Simulation summary

With rev-vdW-DF2, we obtain for the band of the Si-O stretch of OH bonded to Si (mixed with the symmetric N-C stretch of CH3 bonded to N; the higher in wavenumber of 2 such; one mode per cell) at the reacting site before the step O-Mo(NMe2)3* → O-MoH(NMe2)2* + MeN=CH2 (earlier: Mo(NMe2)4 binds at O-H and loses NMe2 as HNMe2) on α-cristobalite SiO2(101) with 4.9 single silanols per nm² (1.6 nm² cell) an average length of the stretching bonds of 1.629 Å.